Calculations on an anatase cell of 16 TiO2 units with 1 B and 1 Ta occupying Ti positions (lowest arrangement found, stress-free, space group P1) with r2SCAN+rVV10 (remark: not checked against measurements) yield an effective number of nearest neighbors around Ta of 5.6, a greatest distance of any Ta atom from its ideal site of 0.15 Å, an average length of the bonds to boron of 1.379 Å, a minimum bond length around B of 1.360 Å, an effective number of nearest neighbors around B of 3 and a greatest distance of any B atom from its ideal site of 1.12 Å.
With r2SCAN+rVV10, we obtain for (Ca, Ta)-codoped t-HfO2 (P42/nmc) with dopants on 3.12% and 6.25% of cation sites, respectively (stress-free, one quasi-random Hf29Ta2CaO64 cell) (remark: the tetragonal cell is distorted, and is tetragonal only on average) an effective coordination number around Ta of 5.7, an average bond distance of Ta to its bonded neighbors of 1.981 Å, an effective coordination number around Hf of 6.8, an average bond distance of Hf to its bonded neighbors of 2.138 Å, an effective coordination number around Ca of 7.9 and an average bond distance of Ca to its bonded neighbors of 2.359 Å.
Calculations on monoclinic (P21/c) Hf0.5Zr0.5O2 with Sr on 3.12% of the cation sites and Ta on 6.25% of the cation sites (stress-free, one quasi-random Zr15Hf14Ta2SrO64 cell) with r2SCAN+rVV10 yield an effective coordination number around Ta of 6.7, an average bond distance of Ta to its bonded neighbors of 2.047 Å, an effective coordination number around Hf of 6.7, an average bond distance of Hf to its bonded neighbors of 2.128 Å, an effective coordination number around Zr of 6.7 and an average bond distance of Zr to its bonded neighbors of 2.140 Å.